Simulation summary

According to RPBE//rev-vdW-DF2, SiClI<sub>3</sub>(ads) → SiI<sub>3</sub>(ads) + Cl(ads) on Si-terminated Mo<sub>3</sub>Si(110) (remark: only an estimate, as no saddle converged; further bonds break past the saddle) has an activation barrier from the adsorbed reactant of 0.91 eV and an energy of the transition state relative to the gas-phase reactant of 0.08 eV.
At the r2SCAN on r2SCAN+rVV10 geometries level, reacted SiH2 (inserted into a surface Si-Si bond) on Si(100)-(2×1):H with H–Si–Si–H dimers (coverage 0.85 per nm²) (remark: other products may be lower) shows a shift of the vacuum level by the adsorbate (relative to the adsorbate-free surface) of -0.01 eV.
At the DD-r2SCAN + one-dimensional multiphonon theory with HSE06 coupling level, interstitial Pt in β-Si3N4 (space group P63/m) (net spin 0 μB at charge +2 and 1 μB at charge +1) (remark: the spin is unsure; a lower electronic state was found; such values missed their lab check badly, and real capture can be far faster) shows a direct multiphonon capture cross-section at 300 K (hole capture at charge +1) of 1.4e-20 cm².
At the r2SCAN+rVV10 level, an O dangling bond (backed by one Hf) with F in place of the O near the interface of amorphous HfO2 on monolayer WS2 (2.0 Å into the amorphous HfO2 from interface 1) (remark: one site in one model; shallow levels aren't counted) shows a stable charge across the gap of monolayer WS2 of 0.00 e.
According to DFT-PBEsol, the asymmetric 22.6° grain boundary (13 -11 3)/(7 13 -9) (Σ13) in fcc Rh (remark: not checked against measurements) has a grain boundary energy of 1.46 J/m².
At the transition-state theory on optB88-vdW//r2SCAN+rVV10 level, MoCl5 adsorbed on amorphous WO<sub>3</sub> with 4.1 × 10¹⁴ OH/cm² (model of W native oxide) (1.46 nm² cell, gas at 10 Pa) (remark: not checked against measurements; one patch of a glass that a learned potential made) shows a log10 of the equilibrium fractional coverage by the intact molecule, ignoring reactions (250 °C) of -1.2.
At the rev-vdW-DF2 level, V grown pseudomorphically on Co(0001) (remark: the same calculation in r2SCAN+rVV10 missed its lab check on wetting) shows an energy per atom to add monolayer 1 from the unstrained bulk metal (negative if it wets) of 0.36 eV, an energy per atom to add monolayer 2 from the unstrained bulk metal of 0.15 eV, an energy per atom to add monolayer 3 from the unstrained bulk metal of 0.25 eV and a change in surface energy from the first monolayer, against the bulk metal of 1.08 J/m².
According to DD-r2SCAN, Ru on Al's site in wurtzite AlN (space group P63mc) (net spin 2 μB at charge -1 and 3 μB at charge -2) (remark: the spin is unsure) has a transition level above valence band (-1/-2) of 4.66 eV and a transition level below conduction band (-1/-2) of 1.99 eV.
According to DFT-r2SCAN, polar orthorhombic (Pca21) ZrO<sub>2</sub> with Gd on 6.25% of the cation sites and compensating vacancies on 1.56% of the O sites ((001) film at -3% biaxial strain, one quasi-random Zr30Gd2O63 cell, uniform polarization reversal through the tetragonal structure) (remark: not checked against measurements) has a switching barrier of 32.3 meV per formula unit, an energy of the reversed state relative to the start, with the dopants left in place of 22.1 meV per formula unit and a spontaneous polarization (half the charge switched along c) of 53.8 μC/cm².
At the r2SCAN molecular dynamics level, the Si knock-on in SiGe (space group F-43m) (bonded to 4 Ge, 144-atom cell at 0 K, kicked about 3° off [-1-1-1], 68° from pointing at a bonded neighbour, on a line that passes 2.1 Å from the Ge atom 4.1 Å ahead, one trajectory after a recoil of 9.95 eV) shows a potential energy over the perfect crystal's (at 4.04 fs) of 0.53 eV, a potential energy over the perfect crystal's (at 5.44 fs) of 0.86 eV, a potential energy over the perfect crystal's (at 8.31 fs) of 1.55 eV, a potential energy over the perfect crystal's (at 11.31 fs) of 2.19 eV, a potential energy over the perfect crystal's (at 17.65 fs) of 3.15 eV and a potential energy over the perfect crystal's (at 24.44 fs) of 4.04 eV.
At the DD-PBE0 level, interstitial O in amorphous In-Ga oxide (In:Ga = 1:2) (at a site where it rests at charge 0 as a peroxide ion, with O bonded to Ga at 1.90 Å, Ga at 2.05 Å, and O bonded to Ga at 1.97 Å, Ga at 2.01 Å, Fermi level at the conduction band minimum, against ½O2) (remark: a learned potential made the glass; not checked against measurements, and a related check on crystals missed; one site in one model) shows a formation energy (charge -2) of -2.35 eV.
According to ωB97M-V//ωB97X-D3(BJ), the reaction Rh(O)H(g) + e⁻ → RhO⁻(g) + H(g) (remark: not checked against measurements) has a thermochemical threshold energy at 0 K of 1.25 eV.